First-principles data

We ran LAK on r2SCAN geometries on an O atom (bonded to 3 In and 1 Zn; to 2 In and 1 Zn without the defect; 3.59 Å from the defect) at an O vacancy (charge +2; the missing O was bonded to 4 In; nearest metals In at 2.4 Å, In at 2.6 Å, In at 2.6 Å, In at 2.7 Å and Ga at 3.8 Å) in amorphous In-Ga-Zn-O (In:Ga:Zn = 3:2:1) (remark: such values missed their lab check; a learned potential made the glass) and found that its ¹⁷O quadrupolar coupling constant C_Q is 2.95 MHz.

When a C atom (in C2H5S; bonded to 2 H, C and S) of the adsorbed product of the step OH* + EtSH → SEt* + H2O on (0001)-oriented hexagonal La₂O₃ with a hydroxylated surface carrying 10.0 OH sites per nm² (surface coverage 0.83 nm⁻²) is calculated with r2SCAN ΔSCF on r2SCAN+rVV10 geometries (remark: its lab check passed, but had no case like this; one of several forms of this termination; the surface is metastable, as it has a lower form; the product may have lower forms; a little less sure, as it converged slowly), the binding energy Eb of the carbon 1s level with respect to the vacuum level of the surface without adsorbates (calibrated to one measured line) is 289.31 eV.